Computed values

C14H13N2O6V (P-1) by r2SCAN+rVV10 shifted to the HSE06 gap -> static refractive index n(0) 1.98, ε_inf 3.93, refractive index at 589 nm 2.23, optical birefringence (λ → ∞) 0.690, double refraction for 589 nm light 1.114, E_onset (direct absorption, α = 1/μm) 2.16 eV